| Formula | Method | Remark | Electron barrier [eV] | Hole barrier [eV] |
|---|---|---|---|---|
| nickel monoboride (010) (Cmcm) on top of boron subphosphide (10-11) (R-3m) | r2SCAN+rVV10 with HSE06 band edges | this method failed a lab check: a barrier's change between two metals on one substrate | 1.82 | 1.38 |
| vanadium nitride (100) (Fm-3m) on top of Ba3P2O8(0001) (R-3m) | r2SCAN+rVV10 with HSE06 band edges | this method failed a lab check: a barrier's change between two metals on one substrate | 4.64 | 2.42 |
| titanium diboride (10-11) (P6/mmm) on top of Ba2ZnO3(001) (C2/c) | r2SCAN+rVV10 with HSE06 band edges | this method failed a lab check: a barrier's change between two metals on one substrate | 1.37 | 3.10 |
| antimony/aluminum arsenide (110) interface | r2SCAN with HSE06 band edges | this method failed a lab check: a barrier's change between two contacts on one III–V crystal; this method failed a lab check: a barrier's change between two nitrides or other such compounds on Si or Ge | 0.832 | 1.16 |